alpha-Al2O3 in R-3c, Cl on O's site next to a vacancy of O, charge +1
functional: DFT-r2SCAN
remark: such values missed their lab check
initial-state O 1s binding-energy shift from the perfect crystal (one atom 2.2 Å from the defect's centre): 0.44 eV
initial-state O 1s binding-energy shift from the perfect crystal (one atom 2.3 Å from the defect's centre): 0.65 eV
initial-state O 1s binding-energy shift from the perfect crystal (one atom 2.4 Å from the defect's centre): 0.59 eV
initial-state O 1s binding-energy shift from the perfect crystal (one atom 3.0 Å from the defect's centre): 0.70 eV
initial-state O 1s binding-energy shift from the perfect crystal (one atom 3.1 Å from the defect's centre): -0.28 eV
initial-state O 1s binding-energy shift from the perfect crystal (one atom 3.4 Å from the defect's centre): 0.64 eV

monoclinic ZrO2 in P21/c, F on O's site next to a vacancy of O, charge -1, on the O site with 4 Zr at 2.15 to 2.27 Å and the O site with 3 Zr at 2.05 to 2.16 Å
functional: DFT-r2SCAN
remark: such values missed their lab check
initial-state O 1s binding-energy shift from the perfect crystal (mean over 2 atoms 3.9 Å from the defect's centre, the lower in value of 2 sorts there): -0.10 eV
initial-state O 1s binding-energy shift from the perfect crystal (one atom 3.9 Å from the defect's centre, the higher in value of 2 sorts there): -0.04 eV
initial-state O 1s binding-energy shift from the perfect crystal (one atom 4.3 Å from the defect's centre): -0.34 eV

monoclinic InGaZnO₄ in P2/m, No. 10, defect pair of aluminum on the zinc site and fluorine at an interstitial site, 0 charge state, Ga and Zn arranged in ordered rows
functional: DFT-r2SCAN
remark: such values missed their lab check
initial-state O 1s binding-energy shift from the perfect crystal (one atom 3.2 Å from the defect's centre, the 2nd highest in value of 3 sorts there): 0.19 eV
initial-state O 1s binding-energy shift from the perfect crystal (one atom 3.2 Å from the defect's centre, the highest in value of 3 sorts there): 0.30 eV
initial-state O 1s binding-energy shift from the perfect crystal (one atom 3.3 Å from the defect's centre): 0.08 eV
initial-state O 1s binding-energy shift from the perfect crystal (one atom 3.4 Å from the defect's centre): 0.19 eV
initial-state O 1s binding-energy shift from the perfect crystal (one atom 4.2 Å from the defect's centre): -0.59 eV
initial-state O 1s binding-energy shift from the perfect crystal (one atom 5.4 Å from the defect's centre): -0.34 eV

alpha-quartz SiO₂, defect pair of fluorine on the oxygen site and hydrogen at an interstitial site, defect charge of 0
functional: DFT-r2SCAN
remark: such values missed their lab check
initial-state O 1s binding-energy shift from the perfect crystal (one atom 1.4 Å from the defect's centre): -0.24 eV
initial-state O 1s binding-energy shift from the perfect crystal (one atom 1.6 Å from the defect's centre): -0.11 eV
initial-state O 1s binding-energy shift from the perfect crystal (one atom 1.7 Å from the defect's centre): -0.22 eV
initial-state O 1s binding-energy shift from the perfect crystal (one atom 3.4 Å from the defect's centre): -0.02 eV
initial-state O 1s binding-energy shift from the perfect crystal (one atom 3.5 Å from the defect's centre): 0.14 eV
initial-state O 1s binding-energy shift from the perfect crystal (one atom 3.7 Å from the defect's centre, the lower in value of 2 sorts there): -0.22 eV

monoclinic Ga₂O₃, defect pair of magnesium on the gallium site and the gallium self-interstitial, +2 charge state, on two gallium sites, the first with 4 oxygen neighbors at 1.84–1.87 Å, the second with 6 at 1.94–2.07 Å
functional: DFT-r2SCAN
remark: such values missed their lab check
initial-state O 1s binding-energy shift from the perfect crystal (one atom 4.1 Å from the defect's centre): 0.85 eV
initial-state O 1s binding-energy shift from the perfect crystal (one atom 4.2 Å from the defect's centre): -0.21 eV

monoclinic HfZrO₄ in Pc, No. 7, defect pair of hydrogen at an interstitial site and the oxygen self-interstitial, polar orthorhombic polymorph, (001) planes occupied alternately by hafnium and zirconium, defect of net charge -1 at the oxygen position 2.04 to 2.14 Å from 2 Hf and 2.17 Å from 1 Zr
functional: DFT-r2SCAN
remark: such values missed their lab check
initial-state O 1s binding-energy shift from the perfect crystal (one atom 3.5 Å from the defect's centre): -0.15 eV
initial-state O 1s binding-energy shift from the perfect crystal (one atom 3.6 Å from the defect's centre): -0.16 eV
initial-state O 1s binding-energy shift from the perfect crystal (one atom 3.7 Å from the defect's centre): -0.20 eV
initial-state O 1s binding-energy shift from the perfect crystal (one atom 3.9 Å from the defect's centre): -0.32 eV
initial-state O 1s binding-energy shift from the perfect crystal (one atom 4.4 Å from the defect's centre): -0.30 eV
initial-state O 1s binding-energy shift from the perfect crystal (one atom 4.7 Å from the defect's centre): -0.29 eV

monoclinic HfO₂ in P2₁/c, No. 14, defect pair of zirconium on the hafnium site and a vacant oxygen site, charge state +2, at the O site coordinated by 3 Hf at 2.04–2.14 Å
functional: DFT-r2SCAN
remark: such values missed their lab check
initial-state O 1s binding-energy shift from the perfect crystal (one atom 2.0 Å from the defect's centre): 0.75 eV
initial-state O 1s binding-energy shift from the perfect crystal (one atom 2.1 Å from the defect's centre): 0.57 eV
initial-state O 1s binding-energy shift from the perfect crystal (one atom 2.3 Å from the defect's centre): 0.51 eV
initial-state O 1s binding-energy shift from the perfect crystal (one atom 2.4 Å from the defect's centre): 0.42 eV
initial-state O 1s binding-energy shift from the perfect crystal (one atom 2.9 Å from the defect's centre): 0.65 eV
initial-state O 1s binding-energy shift from the perfect crystal (one atom 3.0 Å from the defect's centre): 0.74 eV

wurtzite ZnO in P63mc, Mg on Zn's site next to Si on Zn's site, charge +2
functional: DFT-r2SCAN
remark: such values missed their lab check
initial-state O 1s binding-energy shift from the perfect crystal (one atom 1.0 Å from the defect's centre): 1.65 eV
initial-state O 1s binding-energy shift from the perfect crystal (one atom 1.9 Å from the defect's centre): 1.70 eV
initial-state O 1s binding-energy shift from the perfect crystal (mean over 2 atoms 2.5 Å from the defect's centre): 0.52 eV
initial-state O 1s binding-energy shift from the perfect crystal (mean over 2 atoms 2.9 Å from the defect's centre): 1.69 eV
initial-state O 1s binding-energy shift from the perfect crystal (one atom 3.4 Å from the defect's centre): 0.45 eV

zircon (ZrSiO₄), oxygen–zirconium divacancy, defect charge of -2
functional: DFT-r2SCAN
remark: such values missed their lab check
initial-state O 1s binding-energy shift from the perfect crystal (one atom 2.3 Å from the defect's centre): -1.09 eV
initial-state O 1s binding-energy shift from the perfect crystal (mean over 2 atoms 2.5 Å from the defect's centre): -1.83 eV
initial-state O 1s binding-energy shift from the perfect crystal (mean over 2 atoms 2.6 Å from the defect's centre): -1.60 eV
initial-state Si 2p binding-energy shift from the perfect crystal (one atom 3.0 Å from the defect's centre): -1.05 eV
initial-state O 1s binding-energy shift from the perfect crystal (one atom 3.2 Å from the defect's centre): -1.83 eV
initial-state O 1s binding-energy shift from the perfect crystal (mean over 2 atoms 3.3 Å from the defect's centre): -0.33 eV

rutile SnO2 in P42/mnm, Rh on Sn's site, charge -1
functional: DFT-r2SCAN
remark: such values missed their lab check
initial-state O 1s binding-energy shift from the perfect crystal (mean over 2 atoms 2.0 Å from the defect's centre): -0.51 eV
initial-state O 1s binding-energy shift from the perfect crystal (mean over 4 atoms 2.1 Å from the defect's centre): -0.55 eV
initial-state O 1s binding-energy shift from the perfect crystal (mean over 4 atoms 3.6 Å from the defect's centre): -0.34 eV